Simulation summary

r2SCAN run on GaAl2N3 (Cm, monoclinic), Cm atomic arrangement with 39% mixed pairs finished: E − E(Cm order, 50% unlike pairs) = 1.406 meV/atom